When Ag₂MnInS₄ (I-4) is calculated with DFT-r2SCAN, the centroid of the Ag-projected phonon DOS is 74 cm⁻¹, the centroid of the Mn-projected phonon DOS is 178 cm⁻¹, the centroid of the In-projected phonon DOS is 116 cm⁻¹ and the centroid of the S-projected phonon DOS is 234 cm⁻¹.

When LiBeP (P4/nmm) is calculated with DFT-r2SCAN, the centroid of the Li-projected phonon DOS is 279 cm⁻¹, the centroid of the Be-projected phonon DOS is 444 cm⁻¹ and the centroid of the P-projected phonon DOS is 276 cm⁻¹.

When Sr3UZr2N6 (C2/m) is calculated with DFT-r2SCAN, the centroid of the Sr-projected phonon DOS is 152 cm⁻¹, the centroid of the U-projected phonon DOS is 146 cm⁻¹, the centroid of the Zr-projected phonon DOS is 181 cm⁻¹ and the centroid of the N-projected phonon DOS is 397 cm⁻¹.

We ran r²SCAN+rVV10 on RhSbS₄ (C2/m) and found that its centroid of the Rh-projected phonon DOS is 207 cm⁻¹, its centroid of the Sb-projected phonon DOS is 155 cm⁻¹ and its centroid of the S-projected phonon DOS is 272 cm⁻¹.

We ran DFT-r2SCAN on antiperovskite Ca₃SbN and found that its centroid of the Ca-projected phonon DOS is 183 cm⁻¹, its centroid of the Sb-projected phonon DOS is 96 cm⁻¹ and its centroid of the N-projected phonon DOS is 378 cm⁻¹.

We ran r²SCAN+rVV10 on KPrSiS₄ (P2₁) and found that its centroid of the K-projected phonon DOS is 100 cm⁻¹, its centroid of the Pr-projected phonon DOS is 108 cm⁻¹, its centroid of the Si-projected phonon DOS is 402 cm⁻¹ and its centroid of the S-projected phonon DOS is 239 cm⁻¹.

When HoCr6Ge6 (Amm2) is calculated with DFT-r2SCAN, the centroid of the Ho-projected phonon DOS is 107 cm⁻¹, the centroid of the Cr-projected phonon DOS is 208 cm⁻¹ and the centroid of the Ge-projected phonon DOS is 159 cm⁻¹.

We ran DFT-r2SCAN on TbNiIn₂ (Cmcm) and found that its centroid of the Tb-projected phonon DOS is 93 cm⁻¹, its centroid of the Ni-projected phonon DOS is 155 cm⁻¹ and its centroid of the In-projected phonon DOS is 119 cm⁻¹.

When SrMgCo(PO₄)₂ (P-1) is calculated with r²SCAN+U, the centroid of the Sr-projected phonon DOS is 129 cm⁻¹, the centroid of the Mg-projected phonon DOS is 298 cm⁻¹, the centroid of the Co-projected phonon DOS is 208 cm⁻¹, the centroid of the P-projected phonon DOS is 641 cm⁻¹ and the centroid of the O-projected phonon DOS is 508 cm⁻¹.

When Li3As (P63/mmc) is calculated with DFT-r2SCAN, the centroid of the Li-projected phonon DOS is 316 cm⁻¹ and the centroid of the As-projected phonon DOS is 134 cm⁻¹.

When orthorhombic As₂O₅ is calculated with DFT-r2SCAN, the centroid of the As-projected phonon DOS is 323 cm⁻¹ and the centroid of the O-projected phonon DOS is 504 cm⁻¹.

When Sr₂ZnAsN (P2₁/m) is calculated with DFT-r2SCAN, the centroid of the Sr-projected phonon DOS is 123 cm⁻¹, the centroid of the Zn-projected phonon DOS is 168 cm⁻¹, the centroid of the As-projected phonon DOS is 138 cm⁻¹ and the centroid of the N-projected phonon DOS is 381 cm⁻¹.

We ran DFT-r2SCAN on YCrO₄F (C2/m) and found that its centroid of the Y-projected phonon DOS is 182 cm⁻¹, its centroid of the Cr-projected phonon DOS is 461 cm⁻¹, its centroid of the O-projected phonon DOS is 436 cm⁻¹ and its centroid of the F-projected phonon DOS is 274 cm⁻¹.

When CeMn(AsO₄)₂ (I-4m2) is calculated with r²SCAN+U, the centroid of the Ce-projected phonon DOS is 165 cm⁻¹, the centroid of the Mn-projected phonon DOS is 143 cm⁻¹, the centroid of the As-projected phonon DOS is 326 cm⁻¹ and the centroid of the O-projected phonon DOS is 431 cm⁻¹.

We ran r²SCAN+U on sarcopside-type Co₃(PO₄)₂ and found that its centroid of the Co-projected phonon DOS is 199 cm⁻¹, its centroid of the P-projected phonon DOS is 633 cm⁻¹ and its centroid of the O-projected phonon DOS is 514 cm⁻¹.

When ThIr₃B₂ (P6/mmm) is calculated with DFT-r2SCAN, the centroid of the Th-projected phonon DOS is 90 cm⁻¹, the centroid of the Ir-projected phonon DOS is 122 cm⁻¹ and the centroid of the B-projected phonon DOS is 438 cm⁻¹.

We ran DFT-r2SCAN on Ag2F5 (P-1) and found that its centroid of the Ag-projected phonon DOS is 170 cm⁻¹ and its centroid of the F-projected phonon DOS is 273 cm⁻¹.

When NaEuCu₂F₈ (I422) is calculated with DFT-r2SCAN, the centroid of the Na-projected phonon DOS is 180 cm⁻¹, the centroid of the Eu-projected phonon DOS is 145 cm⁻¹, the centroid of the Cu-projected phonon DOS is 216 cm⁻¹ and the centroid of the F-projected phonon DOS is 287 cm⁻¹.

When MgAl2Te4 (I-4) is calculated with r²SCAN+rVV10, the centroid of the Mg-projected phonon DOS is 226 cm⁻¹, the centroid of the Al-projected phonon DOS is 281 cm⁻¹ and the centroid of the Te-projected phonon DOS is 100 cm⁻¹.

When Cu₂GeO₃ (Cc) is calculated with DFT-r2SCAN, the centroid of the Cu-projected phonon DOS is 128 cm⁻¹, the centroid of the Ge-projected phonon DOS is 274 cm⁻¹ and the centroid of the O-projected phonon DOS is 451 cm⁻¹.

We ran r²SCAN+rVV10 on Y₂In₂SeS₃ (P3m1) and found that its centroid of the Y-projected phonon DOS is 148 cm⁻¹, its centroid of the In-projected phonon DOS is 47 cm⁻¹, its centroid of the Se-projected phonon DOS is 130 cm⁻¹ and its centroid of the S-projected phonon DOS is 206 cm⁻¹.

We ran r²SCAN+rVV10 on V₂Te₉ (C2/c) and found that its first moment of the normalized phonon density of states is 121 cm⁻¹, its equivalent Debye temperature for the first phonon frequency moment is 231 K, its largest phonon band gap is 51 cm⁻¹, its E_ZPE is 22.4 meV atom⁻¹ and its specific isochoric heat capacity cv at T = 298 K is 0.211 J g⁻¹ K⁻¹.

We ran DFT-r2SCAN on K2Zr(NH2)6 (R-3c) and found that its centroid of the K-projected phonon DOS is 93 cm⁻¹, its centroid of the Zr-projected phonon DOS is 197 cm⁻¹, its centroid of the N-projected phonon DOS is 445 cm⁻¹ and its centroid of the H-projected phonon DOS is 1627 cm⁻¹.

When AuCrS₄ (P2/m) is calculated with DFT-r2SCAN, the first moment of the normalized phonon density of states is 239 cm⁻¹, the equivalent Debye temperature for the first phonon frequency moment is 458 K, the largest phonon band gap is 93 cm⁻¹, the E_ZPE is 44.4 meV atom⁻¹ and the specific isochoric heat capacity cv at T = 298 K is 0.350 J g⁻¹ K⁻¹.

We ran DFT-r2SCAN on Ba2CaCuGa2F14 (C2/c) and found that its centroid of the Ba-projected phonon DOS is 94 cm⁻¹, its centroid of the Ca-projected phonon DOS is 228 cm⁻¹, its centroid of the Cu-projected phonon DOS is 212 cm⁻¹, its centroid of the Ga-projected phonon DOS is 261 cm⁻¹ and its centroid of the F-projected phonon DOS is 292 cm⁻¹.

When Ni₃VO₄(AsO₄) (C2/m) is calculated with r²SCAN+U, the centroid of the Ni-projected phonon DOS is 223 cm⁻¹, the centroid of the V-projected phonon DOS is 411 cm⁻¹, the centroid of the As-projected phonon DOS is 328 cm⁻¹ and the centroid of the O-projected phonon DOS is 469 cm⁻¹.

When Sr₂CaO₃ (P-3m1) is calculated with DFT-r2SCAN, the centroid of the Sr-projected phonon DOS is 151 cm⁻¹, the centroid of the Ca-projected phonon DOS is 214 cm⁻¹ and the centroid of the O-projected phonon DOS is 314 cm⁻¹.

We ran r²SCAN+rVV10 on Tl3Sc3PaS8 (R-3m) and found that its first moment of the normalized phonon density of states is 172 cm⁻¹, its equivalent Debye temperature for the first phonon frequency moment is 329 K, its largest phonon band gap is 0 cm⁻¹, its E_ZPE is 31.9 meV atom⁻¹ and its specific isochoric heat capacity cv at T = 298 K is 0.282 J g⁻¹ K⁻¹.

We ran DFT-r2SCAN on YMnAlS₄ (Imma) and found that its centroid of the Y-projected phonon DOS is 149 cm⁻¹, its centroid of the Mn-projected phonon DOS is 121 cm⁻¹, its centroid of the Al-projected phonon DOS is 302 cm⁻¹ and its centroid of the S-projected phonon DOS is 235 cm⁻¹.

When beta-AlH₃ is calculated with DFT-r2SCAN, the centroid of the Al-projected phonon DOS is 304 cm⁻¹ and the centroid of the H-projected phonon DOS is 1143 cm⁻¹.

When Cd4Be3Si3O12S (P-43n) is calculated with DFT-r2SCAN, the centroid of the Cd-projected phonon DOS is 121 cm⁻¹, the centroid of the Be-projected phonon DOS is 669 cm⁻¹, the centroid of the Si-projected phonon DOS is 593 cm⁻¹, the centroid of the O-projected phonon DOS is 512 cm⁻¹ and the centroid of the S-projected phonon DOS is 259 cm⁻¹.

When AlGeS (R-3m) is calculated with r²SCAN+rVV10, the centroid of the Al-projected phonon DOS is 293 cm⁻¹, the centroid of the Ge-projected phonon DOS is 203 cm⁻¹ and the centroid of the S-projected phonon DOS is 236 cm⁻¹.